Mo2N (dimolybdenum nitride) in #59, (100)-oriented surface, 5.7 Å thick layer by r2SCAN => near-Fermi-level density of states (DOS, window half-width ≈ 0.2 eV) 0.510 states/eV per atom
intermetallic FePt4Pd4(100) slab in #139, 8.2 Å thick layer by PBEsol => near-Fermi-level density of states (DOS, window half-width ≈ 0.2 eV) 1.347 states/eV per atom, spin polarisation in the vicinity of the Fermi level -11.05 %, maximum local spin moment 3.287 Bohr magnetons
Ba2AgSi in R3m by LDA => near-Fermi-level density of states (DOS, window half-width ≈ 0.2 eV) 0.485 states/eV per atom, Fermi-surface average of v_F 3.203 10⁵ m/s
β-tungsten monoboride(100) slab, 4.7 Å thick layer by r2SCAN => near-Fermi-level density of states (DOS, window half-width ≈ 0.2 eV) 0.619 states/eV per atom
intermetallic Hf5NbFe4(101) slab in #123, 6.1 Å thick layer by PBEsol (remark: doubtful) => near-Fermi-level density of states (DOS, window half-width ≈ 0.2 eV) 1.177 states/eV per atom
intermetallic Sr3Mg2Al4 in #12 by r2SCAN => near-Fermi-level density of states (DOS, window half-width ≈ 0.2 eV) 0.514 states/eV per atom
intermetallic Sr4Ca3 in #139 by r2SCAN+SOC => near-Fermi-level density of states (DOS, window half-width ≈ 0.2 eV) 1.464 states/eV per atom
Hf2ZnC (hafnium zinc carbide) in #63, (001)-oriented surface, 8.9 Å thick layer by r2SCAN+SOC => near-Fermi-level density of states (DOS, window half-width ≈ 0.2 eV) 0.459 states/eV per atom
CrRh in P4/mmm, (110) surface, 5.5 Å film by v2-sregTM => near-Fermi-level density of states (DOS, window half-width ≈ 0.2 eV) 1.497 states/eV per atom, spin polarisation in the vicinity of the Fermi level 42.00 %, maximum local spin moment 3.360 Bohr magnetons
WRu2Si, (110) film, about 8 Å thick (on the ordered crystal's own axes), with Ni for the outermost Ru by r2SCAN (remark: doubtful) => near-Fermi-level density of states (DOS, window half-width ≈ 0.2 eV) 0.560 states/eV per atom
PtAl4Ge (platinum aluminum germanide) in #123, (101)-oriented surface, 6.9 Å thick layer by BLYP => near-Fermi-level density of states (DOS, window half-width ≈ 0.2 eV) 0.262 states/eV per atom
Nb2GaC MAX phase in P63/mmc, (11-20) surface, 7.8 Å film by optPBE-vdW => near-Fermi-level density of states (DOS, window half-width ≈ 0.2 eV) 0.663 states/eV per atom
Sc2ZrO in P63/mmc, (10-10) surface, 10.9 Å film by LDA => near-Fermi-level density of states (DOS, window half-width ≈ 0.2 eV) 1.018 states/eV per atom
ZrWCoSi2 in I-4m2, (100) surface, 7.5 Å film by rVV10 => near-Fermi-level density of states (DOS, window half-width ≈ 0.2 eV) 0.841 states/eV per atom, spin polarisation in the vicinity of the Fermi level -1.35 %, maximum local spin moment 0.078 Bohr magnetons
SnGe7C2 in I-4m2, (100) surface, 7.4 Å film by LDA => near-Fermi-level density of states (DOS, window half-width ≈ 0.2 eV) 0.245 states/eV per atom
V4WRu, (110) film, about 8 Å thick, with Rh for the outermost Ru by LDA => near-Fermi-level density of states (DOS, window half-width ≈ 0.2 eV) 1.032 states/eV per atom, spin polarisation in the vicinity of the Fermi level -0.47 %, maximum local spin moment 0.035 Bohr magnetons
intermetallic CaPd2Sn, (100) surface slab, around 8 Å in thickness, indices relative to the ordered structure's axes, outermost Sn exchanged for Al by HSE06 => near-Fermi-level density of states (DOS, window half-width ≈ 0.2 eV) 0.376 states/eV per atom
YCu3Ga2 in P63/mmc, (10-10) surface, 3.5 Å film by HSE06 => near-Fermi-level density of states (DOS, window half-width ≈ 0.2 eV) 0.347 states/eV per atom
intermetallic V2Ru in #63 by vdW-DF => near-Fermi-level density of states (DOS, window half-width ≈ 0.2 eV) 0.727 states/eV per atom
TiRu2Si, (110) film, about 15 Å thick, with Sn for the outermost Si by PBEsol => near-Fermi-level density of states (DOS, window half-width ≈ 0.2 eV) 0.409 states/eV per atom
intermetallic SrNiAl2 in #166 by r2SCAN => near-Fermi-level density of states (DOS, window half-width ≈ 0.2 eV) 0.695 states/eV per atom, Fermi-surface average of v_F 4.075 10⁵ m/s
intermetallic Ca4In3(10-10) slab in #148, 8.3 Å thick layer by PBEsol => near-Fermi-level density of states (DOS, window half-width ≈ 0.2 eV) 0.714 states/eV per atom
ThN (thorium mononitride), (001) surface slab, film thickness ~13 Å by HISS => near-Fermi-level density of states (DOS, window half-width ≈ 0.2 eV) 0.346 states/eV per atom
Sr2CoWO6 in I4/m, (100) surface, 8.3 Å film by PBEsol (remark: not the ground state) => near-Fermi-level density of states (DOS, window half-width ≈ 0.2 eV) 0.283 states/eV per atom, spin polarisation in the vicinity of the Fermi level -98.82 %, maximum local spin moment 2.416 Bohr magnetons
1T-palladium diselenide(11-20) slab in #164, 3.8 Å thick layer by r2SCAN => near-Fermi-level density of states (DOS, window half-width ≈ 0.2 eV) 0.440 states/eV per atom
VSe5 (vanadium selenide) in #63, nanosheet, number of layers: 2 by HSE06+D3(BJ) (remark: doubtful: the k-mesh, or the interpolation on it, may be too coarse) => near-Fermi-level density of states (DOS, window half-width ≈ 0.2 eV) 0.048 states/eV per atom
Mo2C (dimolybdenum carbide) in #162, (10-10)-oriented surface, 13.5 Å thick layer by HSE06 => near-Fermi-level density of states (DOS, window half-width ≈ 0.2 eV) 0.551 states/eV per atom
TaAlB in Cmcm, (100) surface, 9.9 Å film by PBEsol => near-Fermi-level density of states (DOS, window half-width ≈ 0.2 eV) 0.586 states/eV per atom
intermetallic Fe4Pt3Ni(110) slab in #123, 7.5 Å thick layer by r2SCAN => near-Fermi-level density of states (DOS, window half-width ≈ 0.2 eV) 0.780 states/eV per atom, spin polarisation in the vicinity of the Fermi level -64.67 %, maximum local spin moment 3.468 Bohr magnetons
intermetallic VMo in #227 by LDA => near-Fermi-level density of states (DOS, window half-width ≈ 0.2 eV) 0.806 states/eV per atom, Fermi-surface average of v_F 5.565 10⁵ m/s
TaWS3Se in Pm, sheet, 1 layer by LDA => near-Fermi-level density of states (DOS, window half-width ≈ 0.2 eV) 0.408 states/eV per atom
AsCu2SbSr in #129 by HSE06 => near-Fermi-level density of states (DOS, window half-width ≈ 0.2 eV) 0.325 states/eV per atom